Computed values

Sr$_{5}$AuZn$_{4}$ (P4/mmm) / r2SCAN / average Bader volume of Sr: 21.5 Å³ / average Bader volume of Au: 37.7 Å³ / average Bader volume of Zn: 36.0 Å³
Mg$_{2}$Cu$_{2}$Al (Immm) / r2SCAN / average Bader volume of Mg: 6.5 Å³ / average Bader volume of Cu: 26.3 Å³ / average Bader volume of Al: 15.5 Å³